clean (0001) facet of Ru, reaction [C2H3O2]* + Ru(tmm)(CO)3 → [C2H3O2]Ru(tmm)(CO)2* + CO (Ru(tmm)(CO)3 = tricarbonyl(trimethylenemethane)ruthenium) at a full inhibitor layer of acetic acid (bound by AcOH → C2H3O2* + ½ H2; 7.6 per nm²), cell footprint 1.57 nm², gas pressure set to 10 Pa; transition-state theory on r²SCAN+rVV10 (remark: not checked against measurements; an unconfirmed saddle; with estimated vibrations); log10 of the net rate per site in s⁻¹ at 150 °C, ignoring competing reactions: -24.8; log10 of the net rate per site in s⁻¹ at 250 °C, ignoring competing reactions: -20.3; log10 of the net rate per site in s⁻¹ at 350 °C, ignoring competing reactions: -17.2
SiOCH, modeled as methylated amorphous SiO2 with 2.8 Si-CH3 and 1.4 OH per nm², reaction [C3H8Si]H* + RuO4 → [C3H8Si]ORuO2(OH)* at a full inhibitor layer of (dimethylamino)trimethylsilane (bound by SiMe3(NMe2) + H* → SiC3H9* + C2H7N; 0.7 per nm²), cell footprint 1.45 nm², gas pressure set to 10 Pa; transition-state theory on HSE06-D3(BJ)//r²SCAN+rVV10 (remark: not checked against measurements; an unconfirmed saddle; one patch of a glass that a learned potential made; the product can fall back, so it assumes a further step that takes 1 s; the slab may have a lower form; with estimated vibrations); log10 of the net rate per site in s⁻¹ at 150 °C, ignoring competing reactions: -7.2; log10 of the net rate per site in s⁻¹ at 250 °C, ignoring competing reactions: -5.8; log10 of the net rate per site in s⁻¹ at 350 °C, ignoring competing reactions: -4.8
amorphous Al2O3 with 7.2×10¹⁴ OH/cm², reaction C3H7O* + H2 → iPrOH + H* at a full inhibitor layer of isopropanol (bound by iPrOH + OH* → C3H7O* + H2O; 3.6 per nm²), cell footprint 1.11 nm², gas pressure set to 10 Pa; transition-state theory on rev-vdW-DF2//r²SCAN+rVV10 (remark: r2SCAN+rVV10 missed its lab check on layers' densities and losses; one patch of a glass that a learned potential made; the slab has a lower form); log10 of the net rate per site in s⁻¹ at 150 °C, ignoring competing reactions: -19.8; log10 of the net rate per site in s⁻¹ at 250 °C, ignoring competing reactions: -14.5; log10 of the net rate per site in s⁻¹ at 350 °C, ignoring competing reactions: -11.0; log10 of the net rate per site in s⁻¹ at 450 °C, ignoring competing reactions: -8.7
amorphous Ta2O5 with 4.7×10¹⁴ OH/cm², reaction O-H* + Ru(EtCp)2 → O-Ru(EtCp)* + EtCpH (Ru(EtCp)2 = bis(ethylcyclopentadienyl)ruthenium) at a full inhibitor layer of acetic acid (bound by AcOH + OH* → C2H3O2* + H2O; 3.9 per nm²), less one molecule per cell,, cell footprint 1.27 nm², gas pressure set to 10 Pa; transition-state theory on ωB97M-V//r²SCAN+rVV10 (remark: not checked against measurements; no saddle was found; one patch of a glass that a learned potential made; other bonds change too; the products lie above the transition state; the slab has a lower form; with estimated vibrations); log10 of the net rate per site in s⁻¹ at 150 °C, ignoring competing reactions: -15.5; log10 of the net rate per site in s⁻¹ at 250 °C, ignoring competing reactions: -9.2; log10 of the net rate per site in s⁻¹ at 350 °C, ignoring competing reactions: -6.8
amorphous HfO2 with 6.7×10¹⁴ OH/cm², reaction ZrCp(NMe2)3 → Zr(C5H5)(NMe2)2* + NMe2* (ZrCp(NMe2)3 = (cyclopentadienyl)tris(dimethylamido)zirconium), cell footprint 1.19 nm², gas pressure set to 10 Pa; transition-state theory on ωB97M-V//r²SCAN+rVV10 (remark: r2SCAN+rVV10 missed its lab check on sticking probabilities; a lower path may exist; includes a rearrangement of the surface; one patch of a glass that a learned potential made; the product can fall back, so it assumes a further step that takes 1 s; the saddle may be that of another motion; with estimated vibrations); log10 of the net rate per site in s⁻¹ at 150 °C, ignoring competing reactions: -16.4; log10 of the net rate per site in s⁻¹ at 250 °C, ignoring competing reactions: -14.5; log10 of the net rate per site in s⁻¹ at 350 °C, ignoring competing reactions: -15.1; log10 of the net rate per site in s⁻¹ at 450 °C, ignoring competing reactions: -15.6
clean (110) facet of W, reaction TaCl5 → TaCl4* + Cl* at a full inhibitor layer of butanethiol (bound by BuSH → C4H9* + S* + ½ H2; 2.7 per nm²), less one molecule per cell,, cell footprint 1.48 nm², gas pressure set to 10 Pa; transition-state theory on r²SCAN+rVV10 (remark: not checked against measurements; an unconfirmed saddle; the inhibitors move aside, over an unknown barrier; the product can fall back, so it assumes a further step that takes 1 s; with estimated vibrations); log10 of the net rate per site in s⁻¹ at 250 °C, ignoring competing reactions: -2.4; log10 of the net rate per site in s⁻¹ at 400 °C, ignoring competing reactions: -1.9; log10 of the net rate per site in s⁻¹ at 550 °C, ignoring competing reactions: -1.5
clean (110) facet of Mo, reaction [C4H10N]* + MoO2Cl2 → Cl* + [C4H10N]MoO2Cl* at a full inhibitor layer of butylamine (bound by BuNH2 → C4H10N* + ½ H2; 5.9 per nm²), less one molecule per cell,, cell footprint 1.54 nm², gas pressure set to 10 Pa; transition-state theory on optB88-vdW//r²SCAN+rVV10 (remark: not checked against measurements; from a constrained structure, not a true saddle; other bonds change too; the adsorbed precursor is ionized, so this holds only at about one per cell; the top may be a constrained point on the way into the layer; with estimated vibrations); log10 of the net rate per site in s⁻¹ at 250 °C, ignoring competing reactions: -1.9; log10 of the net rate per site in s⁻¹ at 400 °C, ignoring competing reactions: -1.6; log10 of the net rate per site in s⁻¹ at 550 °C, ignoring competing reactions: -1.3
bare TiN(100), reaction [C6H5N]H* + Mo(NMe2)4 → [C6H5N]Mo(NMe2)3* + HNMe2 (Mo(NMe2)4 = tetrakis(dimethylamido)molybdenum) at a full inhibitor layer of aniline (bound by aniline → C6H6N* + ½ H2; 4.5 per nm²), less one molecule per cell,, 1.78 nm² cell, gas at 10 Pa; transition-state theory on rev-vdW-DF2//r²SCAN+rVV10 (remark: not checked against measurements; with estimated vibrations); log10 of the net rate per site in s⁻¹ at 150 °C, ignoring competing reactions: -25.7; log10 of the net rate per site in s⁻¹ at 250 °C, ignoring competing reactions: -22.1; log10 of the net rate per site in s⁻¹ at 350 °C, ignoring competing reactions: -19.6
Cu2O(100) with 5.6 bridging OH per nm² (a model of copper's native oxide), reaction butanal → butanal* (bound by its C and its O), 1.43 nm² cell, gas at 10 Pa; transition-state theory on rev-vdW-DF2//r²SCAN+rVV10 (remark: this method missed its lab check on sticking probabilities; the product can fall back, so it assumes a further step that takes 1 s); log10 of the net rate per site in s⁻¹ at 150 °C, ignoring competing reactions: -7.3; log10 of the net rate per site in s⁻¹ at 250 °C, ignoring competing reactions: -8.7; log10 of the net rate per site in s⁻¹ at 350 °C, ignoring competing reactions: -9.6; log10 of the net rate per site in s⁻¹ at 450 °C, ignoring competing reactions: -10.3
bare Cu(111), reaction HfCp(NMe2)3 → C11H22HfN3* + H* (by C-H scission; HfCp(NMe2)3 = (cyclopentadienyl)tris(dimethylamido)hafnium) at a full inhibitor layer of butylamine (bound by BuNH2 → C4H10N* + ½ H2; 6.1 per nm²), less one molecule per cell,, 1.48 nm² cell, gas at 10 Pa; transition-state theory on optB88-vdW//r²SCAN+rVV10 (remark: not checked against measurements; a higher saddle may lie on the way; a product has no bond to the surface, and might desorb; a surface atom is drawn up, over an unknown barrier; an unconfirmed saddle; assumes that the H is carried off; with estimated vibrations); log10 of the net rate per site in s⁻¹ at 150 °C, ignoring competing reactions: -18.6; log10 of the net rate per site in s⁻¹ at 250 °C, ignoring competing reactions: -15.6; log10 of the net rate per site in s⁻¹ at 350 °C, ignoring competing reactions: -13.5
amorphous Si3N4 with 4.3 NH2 and 4.3 NH per nm², reaction Ru(PhEt)(Et-chd) → Ru(PhEt)* + Et-chd (Ru(PhEt)(Et-chd) = (1-ethyl-1,4-cyclohexadiene)(ethylbenzene)ruthenium) at a full inhibitor layer of acetic acid (bound by AcOH + NH2* → C2H3O2* + NH3; 4.3 per nm²), less one molecule per cell,, 1.16 nm² cell, gas at 10 Pa; transition-state theory on r²SCAN+rVV10 (remark: not checked against measurements; crowded by its periodic images; from a constrained structure, not a true saddle; its edge-sharing tetrahedra may be unusually reactive; one patch of a glass that a learned potential made; the separated products may be too high; the slab has a lower form; with estimated vibrations); log10 of the net rate per site in s⁻¹ at 150 °C, ignoring competing reactions: -18.3; log10 of the net rate per site in s⁻¹ at 250 °C, ignoring competing reactions: -13.8; log10 of the net rate per site in s⁻¹ at 350 °C, ignoring competing reactions: -10.7
Si(100)-(2×1) with H-Si-Si-H surface dimers (one H per dimer atom), reaction Mo(MeCp)(CO)2(NO) → MoC8H7NO3* (in which the surface's Si-Si bond parts; Mo(MeCp)(CO)2(NO) = dicarbonyl(methylcyclopentadienyl)(nitrosyl)molybdenum), cell footprint 1.18 nm², gas pressure set to 10 Pa; transition-state theory on r²SCAN+rVV10 (remark: this method missed its lab check on sticking probabilities; a higher saddle may lie on the way; other bonds change too; with estimated vibrations); log10 of the net rate per site in s⁻¹ at 150 °C, ignoring competing reactions: -25.2; log10 of the net rate per site in s⁻¹ at 250 °C, ignoring competing reactions: -20.6; log10 of the net rate per site in s⁻¹ at 350 °C, ignoring competing reactions: -17.5; log10 of the net rate per site in s⁻¹ at 450 °C, ignoring competing reactions: -15.2
θ-TaN(0001), with a full layer of NH in the places of the next N, reaction N-H* + HfCl4 → N-HfCl3* + HCl, cell footprint 0.89 nm², gas pressure set to 10 Pa; transition-state theory on optB88-vdW//r²SCAN+rVV10 (remark: r2SCAN+rVV10 missed its lab check on sticking probabilities; its electronic state is in doubt); log10 of the net rate per site in s⁻¹ at 150 °C, ignoring competing reactions: 4.2; log10 of the net rate per site in s⁻¹ at 250 °C, ignoring competing reactions: 4.1; log10 of the net rate per site in s⁻¹ at 350 °C, ignoring competing reactions: 4.1; log10 of the net rate per site in s⁻¹ at 450 °C, ignoring competing reactions: 4.0
hydroxylated m-ZrO2(-111) with 4.5 bridging OH/nm², reaction O-H* + MoCl5 → O-MoCl4* + HCl at a full inhibitor layer of bis(dimethylamino)dimethylsilane (bound by SiMe2(NMe2)2 + H* → SiC4H12N* + C2H7N; 2.3 per nm²), cell footprint 1.33 nm², gas pressure set to 10 Pa; transition-state theory on HSE06-D3(BJ)//r²SCAN+rVV10 (remark: not checked against measurements; a structure isn't fully relaxed; from a constrained structure, not a true saddle; the final products' energy is unknown; the reference layer relaxed to a lower form; with estimated vibrations); log10 of the net rate per site in s⁻¹ at 250 °C, ignoring competing reactions: -27.7; log10 of the net rate per site in s⁻¹ at 400 °C, ignoring competing reactions: -21.6; log10 of the net rate per site in s⁻¹ at 550 °C, ignoring competing reactions: -17.7
amorphous TiO2 with 4.1×10¹⁴ OH/cm², reaction MoCl5 → MoCl4* + Cl* (with one of the surface's O pulled off it and onto the Mo), cell footprint 1.46 nm², gas pressure set to 10 Pa; transition-state theory on r²SCAN+rVV10 (remark: this method missed its lab check on sticking probabilities; a higher saddle may lie on the way; includes a surface proton's move; one patch of a glass that a learned potential made; other bonds change too; the product can fall back, so it assumes a further step that takes 1 s); log10 of the net rate per site in s⁻¹ at 150 °C, ignoring competing reactions: 4.2; log10 of the net rate per site in s⁻¹ at 250 °C, ignoring competing reactions: 4.1; log10 of the net rate per site in s⁻¹ at 350 °C, ignoring competing reactions: 1.9; log10 of the net rate per site in s⁻¹ at 450 °C, ignoring competing reactions: -0.3
Ge(100)-(2×1) with H-Ge-Ge-H surface dimers (one H per dimer atom), reaction Ge-H* + BCl3 → Ge-Cl* + BHCl2, cell footprint 1.28 nm², gas pressure set to 10 Pa; transition-state theory on ωB97M-V//r²SCAN+rVV10 (remark: r2SCAN+rVV10 missed its lab check on sticking probabilities); log10 of the net rate per site in s⁻¹ at 150 °C, ignoring competing reactions: -3.5; log10 of the net rate per site in s⁻¹ at 250 °C, ignoring competing reactions: -2.8; log10 of the net rate per site in s⁻¹ at 350 °C, ignoring competing reactions: -2.2; log10 of the net rate per site in s⁻¹ at 450 °C, ignoring competing reactions: -1.8
OH-terminated disordered RuO2 layer on Ru(0001) at 3.8 OH/nm², modelling native ruthenium oxide, reaction MoCl5 → MoCl4* + Cl*, cell footprint 1.57 nm², gas pressure set to 10 Pa; transition-state theory on optB88-vdW//r²SCAN+rVV10 (remark: r2SCAN+rVV10 missed its lab check on sticking probabilities; a lower path may exist; includes a change of the surface's moments; includes a rearrangement of the surface; its electronic state is in doubt; one patch of a glass that a learned potential made; other bonds change too; the product can fall back, so it assumes a further step that takes 1 s); log10 of the net rate per site in s⁻¹ at 150 °C, ignoring competing reactions: 0.3; log10 of the net rate per site in s⁻¹ at 250 °C, ignoring competing reactions: 0.2; log10 of the net rate per site in s⁻¹ at 350 °C, ignoring competing reactions: 0.1; log10 of the net rate per site in s⁻¹ at 450 °C, ignoring competing reactions: 0.1
amorphous MoO3 with 4.1 OH/nm² (model of the native oxide on Mo), reaction Ru(dmpd)2 → Ru(dmpd)* + dmpd* (Ru(dmpd)2 = bis(2,4-dimethylpentadienyl)ruthenium), cell footprint 1.46 nm², gas pressure set to 10 Pa; transition-state theory on HSE06-D3(BJ)//r²SCAN+rVV10 (remark: r2SCAN+rVV10 missed its lab check on sticking probabilities; a structure isn't fully relaxed; from a constrained structure, not a true saddle; includes a surface proton's move; its electronic state is in doubt; one patch of a glass that a learned potential made; the product can fall back, so it assumes a further step that takes 1 s; with estimated vibrations); log10 of the net rate per site in s⁻¹ at 150 °C, ignoring competing reactions: -19.0; log10 of the net rate per site in s⁻¹ at 250 °C, ignoring competing reactions: -18.9; log10 of the net rate per site in s⁻¹ at 350 °C, ignoring competing reactions: -18.8; log10 of the net rate per site in s⁻¹ at 450 °C, ignoring competing reactions: -18.7